Calculated properties

rhombohedral Sb2Te3 (R-3m), Ni on Sb's site | r²SCAN+rVV10 with HSE06 band edges (remark: an unsure finite-size correction; spin-orbit coupling matters here, and is left out; less sure for a partly filled d or f shell; a charge may not be stable; this method missed its lab check) | ε(-/3-) − E_v: 0.42 eV | E_c − ε(-/3-): 0.01 eV
gallium nitride, As–B complex (As_N–B_Ga), defect charge of +2 | r²SCAN (remark: such values missed their lab check, which had only other elements) | initial-state Ga 2p BE shift vs. pristine bulk (one atom, 3.5 Å from defect center): 0.84 eV | initial-state Ga 2p BE shift vs. pristine bulk (one atom, 3.6 Å from defect center): 0.65 eV | initial-state Ga 2p BE shift vs. pristine bulk (one atom, 3.8 Å from defect center): 0.77 eV | initial-state Ga 2p BE shift vs. pristine bulk (one atom, 3.9 Å from defect center): 1.61 eV
galena (lead sulfide) (Fm3̄m, no. 225), Nb replacing Pb | r²SCAN+rVV10 with HSE06 band edges (remark: a further charge may be stable; this method missed its lab check) | highest stable charge state: 3 e | lowest stable defect charge state: 0.00 e
sapphire (alumina), Ga–La complex (Ga_Al–La_Al), minimum-energy configuration at every charge state | DD-r²SCAN (remark: the supercell may bias an open shell's anisotropy; not checked against measurements) | minimum eigenvalue of the elastic dipole tensor P(q = +1), electron chemical potential at the VBM (positive for a defect that expands the host): 33.6 eV | middle eigenvalue of the elastic dipole tensor, charge state +1, E_F at the valence band maximum (positive for lattice expansion): 35.8 eV | highest principal component of the elastic dipole tensor, P_max (charge state +1, Fermi level at the valence band maximum, positive for expansion of the host): 42.7 eV
(101) surface of α-cristobalite SiO₂ with 4.9 Q³ silanols/nm², band of the rock of CH3 bonded to O (2 modes per cell) at the reacting site after the step O-H* + SiMe3(OMe) → O-SiMe2(OMe)* + CH4, 1.6 nm² supercell | r²SCAN+rVV10 (remark: such values missed their lab check in r2SCAN+rVV10; the product may have lower forms) | lowest harmonic frequency in the band: 1179 cm^-1 | maximum harmonic wavenumber among the band's modes: 1198 cm^-1
a-Ta₂O₅ functionalized with OH at 4.7 groups/nm², N atom (in C9H24N3Zr; bonded to 2 C and Zr; N-C 1.45 Å, N-Zr 2.03 Å; one of 2 alike) of the adsorbed product of the step O-H* + Zr(NEtMe)4 → O-Zr(NEtMe)3* + HNEtMe, adsorbate coverage of 0.79 per nm² | HSE06 ΔSCF on r²SCAN+rVV10 geometries (remark: its lab check passed, but had no case like this; one small patch, and a learned potential made the glass; the surface is metastable, as it has a lower form; the product may have lower forms) | N 1s core-level binding energy (CLBE, from the surface's pre-adsorption vacuum level, aligned to one measured peak): 402.35 eV
clean rutile GeO₂(110), ordered monolayer of the amine C10H6F17N (R-NH2 → RNH2*, R = 1H,1H,2H,2H-perfluorodecyl) | BEEF-vdW on rev-vdW-DF2 geometries (remark: this kind of calculation missed its lab check; sensitive to the slab's thickness) | most favourable monolayer density in terms of energy per molecule (of 2.24, 2.8 and 3.74): 2.24 molecules/nm²
cyclo[C(CH3)(NCH3)N(CH3)SiH2] adsorbed on Ni/Si-terminated NiSi(010) (axes b < a < c) | r²SCAN+rVV10//rev-vdW-DF2 (remark: the same calculation in rev-vdW-DF2 missed its lab check; a bond is so stretched that an adsorbate may be little more than its pieces; some starts fell apart, so it may be short-lived) | ΔE_form (ref. CH₄(g), NH₃(g), SiH₄(g), H₂(g)): 2.96 eV
bare RuO₂(110) surface, ordered monolayer of C6H6O (R-OH → RO* + H*, R = phenyl, H* on a surface anion), molecular coverage 3.4 nm⁻², 2 per periodic cell | optB88-vdW on rev-vdW-DF2 geometries (remark: not checked against measurements; r2SCAN+rVV10's magnetism here may be an artefact; noisy by about 0.05 eV) | work function of the surface without the monolayer: 5.76 eV
hydrogenated a-SiCN containing 21 atom % H (Si₄₆N₃₂C₂₆H₂₈ supercell), reaction Si-N + HCl → Si-Cl + H-N of one molecule with one Si-N bond, attack at Si bearing 2 N and 2 C, one 1.73 Å bond chosen as representative, leaving N attached to 3 Si with its other bonds 121° and 122° from it | r²SCAN+rVV10 (remark: the glass is a bond-switching model; this glass's gap and easiest reactions may be those of defects) | change in zero-point energy on forming the prereaction complex from the gas-phase molecule and the empty glass: 0.08 eV
transition state in the aqueous cleavage of the Ge-Si bond of Ge(SiH3)2(OH)-SiH3 (a cluster model of SiGe) by water (helped by H3PO4), 3 further explicit waters, etchant at 1 mol/L, direct path with no adduct; at this point: Ge-O forms, Ge-Si breaks and 2 H transfers | ωB97M-V/SMD//B3LYP-D4 | Wiberg bond order (WBO) of the germanium–silicon bond to the leaving group: 0.10 | intrinsic atomic orbital (IAO) charge on the Ge center: 0.75 e | leaving Si atom charge (IAO): -0.14 e | Wiberg bond index of the forming Ge–O bond: 0.65
amorphous InZnO_x (In/Zn = 1/1), O atom (bonded to 1 In and 3 Zn at 1.93 to 2.11 Å) (the higher in coupling of 2 such), defect-free, melt-quenched sample 5 | HSE06 on r²SCAN geometries (remark: such values missed their lab check; a learned potential made the glass) | ¹⁷O quadrupolar coupling constant C_Q: -1.61 MHz
amorphous GaZnO_x (Ga/Zn = 2/1), Ga atom (bonded to 4 O; 3.33 Å from the defect) at interstitial H (charge +1; as a hydroxyl; nearest metals Ga at 2.3 Å, Ga at 2.4 Å, Ga at 2.6 Å, Ga at 3.3 Å and Ga at 3.3 Å) | LAK on r²SCAN geometries (remark: such values missed their lab check; a learned potential made the glass) | ⁷¹Ga quadrupole coupling C_Q (eQV_zz/h): -6.4 MHz
aluminum nitride, Be–vacancy complex (Be_Al–V_N), charge +1, spin 1/2, about Cs symmetry, nucleus: N with 4 Al at 1.85 to 1.91 Å, 1.85 Å from the atom with the most spin, mean of 2 alike | PBEsol on HSE06 geometries | isotropic part of the nitrogen-14 hyperfine tensor: 5.12 MHz | axial part b of the ¹⁴N hyperfine interaction (A∥ = a_iso + 2b): 1.42 MHz | quadrupolar coupling constant C_Q for nitrogen-14: 0.48 MHz | local spin population from Voronoi analysis: 0.028 electrons
amorphous 1:4:1 indium-gallium-zinc oxide, Ga atom (bonded to 5 O; 2.83 Å from the defect) at interstitial H (charge -1; as a hydroxyl; nearest metals Zn at 2.4 Å, Ga at 2.4 Å, Ga at 2.4 Å, Ga at 2.5 Å and Ga at 2.7 Å) | LAK on r²SCAN geometries (remark: such values missed their lab check; a learned potential made the glass; metals trap two of the electrons, and in HSE06 such forms are almost never as stable as charge +1; includes a lasting rearrangement of the glass) | ⁷¹Ga quadrupole coupling C_Q (eQV_zz/h): 12.0 MHz
baddeleyite-type hafnium oxide, C–In complex (C_O–In_Hf), charge 0, spin 1/2, on the O site with 3 Hf at a mean 2.08 Å, about C1 symmetry, nucleus: Hf with 7 O at 2.04 to 2.26 Å, 3.02 Å from the atom with the most spin | DD-PBE0 on HSE06 geometries | local spin population from Voronoi analysis: 0.011 electrons
Ge dangling bond (backed by two Ge and one Si) with N in place of the Ge near the interface of SiO2 on relaxed Si0.25Ge0.75(001), located in Si₀.₂₅Ge₀.₇₅, interface 2 at a distance of 0.5 Å | HISS (remark: one site in one model; not checked against measurements) | passivation reaction energy (negative if exothermic) exchanging atoms with N2 molecules and Ge (Fermi level at mid-gap of Si0.25Ge0.75): -0.07 eV
VSi2 (P6222), randomly placed interstitial O atoms, 5.8 per 100 lattice sites, begun with parallel moments | GGA-PBEsol (remark: the interstitials may not be on their most stable site; not fully relaxed) | approximate V share of the projected DOS at the Fermi level: 92 % | approximate Si share of the projected DOS at the Fermi level: 7 % | approximate O share of the projected DOS at the Fermi level: 1 %
amorphous InGaO_x (In/Ga = 1/5), O atom (neighbours Ga at 1.84 Å (which has 4 O), Ga at 1.89 Å (4 O), Ga at 1.95 Å (5 O); 2.71 Å from the defect) at an O vacancy (charge 0; the missing O was bonded to 3 Ga; nearest metals Ga at 1.5 Å, Ga at 1.8 Å, Ga at 2.4 Å, Ga at 2.9 Å and In at 3.6 Å) | HSE06 on r²SCAN geometries (remark: such values missed their lab check; a learned potential made the glass) | ¹⁷O quadrupolar coupling constant C_Q: 6.47 MHz | quadrupolar asymmetry: 0.37
Si-O hydrolysis of SiF₃-OGa(OH)₂(H₂O) (Ga silicate cluster) aided by H₃PO₄(aq), associative attack at 1 molar etchant, with 3 more water molecules included explicitly | ωB97M-V/SMD//B3LYP-D4 (remark: this method missed its lab check; includes the metal's uptake of water; the metal may hold too few waters; forms with a further bridge, which can be much lower, were left out) | G_rel of the reactant complex (RC) at 25 °C, with the infinitely separated reactants set to zero: -21.6 kJ/mol | Gibbs free energy of the first transition state (Si-O bond formation) relative to the separated reactants at 25 °C: 8.5 kJ/mol | G(first intermediate, adduct) − G(separated reactants) at 25 °C: -2.7 kJ/mol | free energy at 25 °C of the second activated complex (2 hydrogen transfers) relative to the sum of the individual reactant free energies: 6.1 kJ/mol | Gibbs free energy of the second intermediate (adduct) relative to the separated reactants at 25 °C: -11.1 kJ/mol | ΔG of the product complex vs. separated reactants (25 °C): -27.4 kJ/mol
clean rutile SnO₂(110) surface, surface Sn atom (bonded to 5 O, and to O of the adsorbate; 1.5 Å below the adsorbate-free surface's top heavy atom; one of 2 alike) beside reacted acetic acid (split into C2H3O2 (on Sn) and H (on O)), adsorbate coverage of 0.78 per nm² | r²SCAN ΔSCF on r²SCAN+rVV10 geometries (remark: its lab check passed, but had no case like this; other products may be lower) | ΔBE(Sn 3d5/2) vs. the substrate peak: 0.31 eV | initial-state contribution to the Sn 3d5/2 core-level shift relative to the substrate peak: 0.16 eV | Sn 3d5/2 core-level shift from the substrate line (final-state part only): 0.15 eV
SiH₃F* → SiH₃* + F* on Si-terminated ZrSi₂(021) (c < a < b) | optB88-vdW//rev-vdW-DF2 (remark: the same calculation in rev-vdW-DF2 missed its lab check; DFT didn't follow the whole path) | E_TS − E_IS, with the adsorbed reactant as initial state: 0.52 eV | E_TS relative to the gas-phase reactant: 0.03 eV
gaseous Ti(OtBu)4, name: tetrakis(tert-butoxo)titanium | ωB97M-V//ωB97X-D3(BJ) | positive-ion energy change on relaxing from the neutral's geometry: -0.67 eV
interstitial-type O defect near the interface of an orthorhombic Hf₀.₅Zr₀.₅O₂(100) layer on non-crystalline SiO₂, 5.6 Å into the orthorhombic Hf0.5Zr0.5O2 from interface 2, bonded to 2 Hf + 1 O at charge 0, bonded to 2 Hf + 1 Zr at charge -2 | HSE (remark: one site in one model; a metastable level; this method missed its lab check) | trap energy E_T − E_V for the -1/-2 transition, with respect to the a-SiO₂ valence band: 2.13 eV | depth of the (-1/-2) defect level below the conduction band edge of amorphous SiO₂: 5.34 eV
gaseous IrO2Br2, name: dibromodioxoiridium | binary-encounter-Bethe (BEB) theory on Hartree-Fock orbitals with an ωB97M-V threshold (remark: not checked against measurements; its ionization threshold is unsure) | total electron impact ionisation cross-section at 10 eV: 0.00497 Å²
scandium aluminum nitride ScAl₇N₈ (Cm, no. 8), Pt replacing Sc, ordered alloy, elemental reference states for all atomic chemical potentials | HSE (remark: a hybrid suits this metal reservoir poorly; not checked against measurements) | defect formation energy with E_F halfway between the VBM and CBM: 7.58 eV | ground-state defect charge for E_F − E_V = E_g/2: 0.00 e | formation energy at the VBM for charge state +3: 4.47 eV | formation energy at the VBM for charge state +2: 4.74 eV | formation energy at the VBM for charge state +1: 5.74 eV | formation energy at the VBM for charge state 0: 7.58 eV
disilicon dinitride oxide, O knock-on, sinoite structure, axes c < b < a, PKA bonded to 2 Si, 200-atom supercell, 0 K, recoil about 3° off [010] and 74° from the nearest bond direction, impact parameter 1.6 Å to the Si atom 0.4 Å ahead, single trajectory at 18.8 eV PKA energy | HSE06 on r²SCAN geometries (remark: not checked against measurements) | stored energy of the relaxed damage: 8.56 eV
amorphous Ga-Zn oxide (Ga:Zn = 1:5), Ga atom (bonded to 4 O; 3.09 Å from the defect) at interstitial H (charge -1; as H on metal; nearest metals Zn at 1.6 Å, Ga at 1.7 Å, Ga at 3.1 Å, Zn at 3.2 Å and Zn at 3.4 Å) | r²SCAN (remark: such values missed their lab check; a learned potential made the glass; usually not the lowest form at this charge) | ⁷¹Ga quadrupole coupling C_Q (eQV_zz/h): 24.2 MHz | quadrupolar asymmetry: 0.66
the reaction chd* → cyclo[CH2CHCHCHCHCH]* + H* on Rh(111) precovered with 1.9 acac per nm², 1.57 nm² cell, acac: acetylacetonate, chd: 1,3-cyclohexadiene | harmonic transition-state theory on r²SCAN+rVV10//rev-vdW-DF2 (remark: the same calculation in rev-vdW-DF2 missed its lab check on clean surfaces' barriers; any barrier to entering the layer is left out; the slab's lower magnetic state isn't used; may be too fast, as any rise to the separated fragments isn't counted) | log10 of the reactive sticking coefficient at 300 °C, neglecting site blocking by the layer: 0.0
Sc at the Σ5 (001) twist boundary in body-centred cubic Mo, Mo substitutional site, 1.7 Å off the boundary plane, 1 solute/0.99 nm² | r²SCAN (remark: this method missed its lab check) | segregation energy ΔE_seg from a bulk Mo substitutional site (negative if bound): -0.21 eV
a-Al₂O₃ on a-SiO₂, Si atom (bonded to 4 O at 1.59 to 1.64 Å; bonded to the added O; 1.8 Å into the amorphous SiO2 from the interface) at interstitial O (charge 0; 0.4 Å into the amorphous SiO2 from the interface) in a stack | HSE06 ΔSCF (remark: atoms' shifts narrowly missed their lab check; one small model of the interface; includes a wider rearrangement of the stack; atoms move off their sites; a lower structure may be missing; the frozen core made Si's shifts 12% too large in test molecules) | Si 2p CLS vs. the same atom with the defect absent: 0.33 eV
Si/Ti-terminated TiSi(210) with one Si atom 3.4 Å below the surface replaced by Cu, axis convention b < c < a | r²SCAN+rVV10 on rescaled rev-vdW-DF2 geometries (remark: the same calculation in rev-vdW-DF2 missed its lab check on pure metals) | substitution energy of Cu for Si relative to bulk Cu and bulk Si: 1.41 eV | energy of segregation from the corresponding site 5.0 Å deep to this site (negative if favorable): 0.04 eV